Computed values

Compound	Functional	Remark	Electron barrier [eV]	Hole barrier [eV]
P6_3/mmc Cr2AlC(0001)/Fddd Sc2S3(001) contact	r2SCAN+rVV10 with HSE06 band edges	this method failed a lab check: a barrier's change between two metals on one substrate	0.20	1.73
TiS3 monolayer contacted by Sb(0001)	r2SCAN+rVV10 with HSE06 band edges	this method failed a lab check: a barrier's change between two contacts, against spectra	0.264	0.851
Mo2N on a Ge(100) substrate	r2SCAN with HSE06 band edges	this method failed its lab check	0.64	0.01
Pnma SrNbO3(010)/P4mm PbTiO3(100) contact	r2SCAN+rVV10 with HSE06 band edges	this method failed a lab check: a barrier's change between two metals on one substrate	0.29	2.56